Simulation summary

Task: estimate the a collision-limit estimate on PBE0-D3(BJ) result for the gas-phase reaction [AlH2(vinyl)]2 → 2 AlH2(vinyl) (remark: not checked against measurements).
Answer: log10 of the upper limit to the high-pressure-limit rate constant (s⁻¹) at 200 °C 3.3, log10 of the upper limit to the high-pressure-limit rate constant (s⁻¹) at 300 °C 6.1 and log10 of the upper limit to the high-pressure-limit rate constant (s⁻¹) at 400 °C 8.1